r2SCAN+rVV10 gives the lithium bromide (100)/copper scandium oxide (112̄0) interface a work of interfacial separation of 0.763 J m-2, a minimum distance across the interface d_min of 1.93 Å and an interface dipole barrier of 0.934 eV.

r2SCAN meta-GGA gives ZnBe₃O₄ (I4̄2m, tetragonal) a magnetic moment of 0.00 μ_B/atom.

r2SCAN meta-GGA predicts that the (213̄0) face of Y₃Ni₂RuAl₃ (P6̄2m, hexagonal) (non-spin-polarized) has a surface formation energy of 1.51 J m-2.

r2SCAN meta-GGA predicts that Ti2Ni3Si (P63/mmc) has a largest atomic magnetic moment of 0.57 μB, a J_s of 0.26 T, a magnitude of the spin polarization at the Fermi level of 42 % and an energetic preference for ferromagnetism over the lowest-lying alternative ordering of 5 meV per magnetic atom.

r2SCAN meta-GGA gives Lu₃Zr₄O₁₂ (R3, rhombohedral) a cell volume per atom of 12.5 Å^3/atom.

HSE06 with spin–orbit coupling gives CdTe/MgSe0.125Te0.875 on CdTe(001) a conduction band step from the first layer to the second layer of 0.861 eV, a valence band step from the second layer to the first layer of 0.639 eV, a calculated bandgap of the first layer of 1.27 eV and a calculated bandgap of the second layer of 2.77 eV.

r2SCAN+rVV10 with HSE06 band edges gives the magnesium iodide (0001)/copper indium diselenide (101) interface a valence band step from the substrate to the film of -1.07 eV and a conduction band step from the substrate to the film of 2.33 eV.

r2SCAN+rVV10 predicts that the cobalt disilicide (111)/Zr₃Te(101) interface has a work of interfacial separation of 2.94 J m-2, a minimum distance across the interface d_min of 2.49 Å and a work function of the film minus that of the substrate of 1.70 eV.